Calculated properties

* gas-phase dissociative electron attachment e⁻ + MoOCl(NMe2) → MoCl(NMe2) + O⁻: B2GP-PLYP-D3(BJ)//ωB97X-D3(BJ) (remark: not checked against measurements; a ground state's spin is unsure) thermochemical threshold at 0 K 5.37 eV
* Pca21-phase ZrO2 doped with 12.5% Al and 6.25% Si (cation-site basis) and containing 3.12% compensating O vacancies (O-site basis), zero external stress, random alloy modelled by one Zr26Al4Si2O62 SQS: r²SCAN+rVV10 (remark: not checked against measurements; the polar phase is strongly distorted) calculated bandgap energy (counting any defect levels) 3.9 eV
* gaseous CHCNH2, N2 bath gas at 100 Pa, reactant at 10 Pa: unimolecular rate theory on ωB97M-V//PBE0-D3(BJ) (remark: this method missed its lab check on main-group rates; faster routes may be missing) log10 of an upper bound on the total one-step unimolecular decomposition rate in s⁻¹ at 100 °C -34.3, log10 of an upper bound on the total one-step unimolecular decomposition rate in s⁻¹ at 200 °C -24.0, log10 of an upper bound on the total one-step unimolecular decomposition rate in s⁻¹ at 300 °C -17.4, log10 of an upper bound on the total one-step unimolecular decomposition rate in s⁻¹ at 400 °C -12.8
* pristine TiN(100), reaction [C4H10O3P]* + Mo(cht)(CO)3 → [C4H10O3P]Mo(cht)(CO)2* + CO (Mo(cht)(CO)3 = tricarbonyl(cycloheptatriene)molybdenum) at a full inhibitor layer of butylphosphonic acid (bound by BuPO3H2 → PC4H10O3* + ½ H2; 5.6 per nm²), less one molecule per cell,, surface cell area 1.78 nm²: r²SCAN+rVV10 (remark: not checked against measurements; a spectator ligand has slipped on or left its metal) energy change of reaction from isolated reactants to adsorbed products 2.54 eV, reaction energy from the separated reactants to the separated products 2.58 eV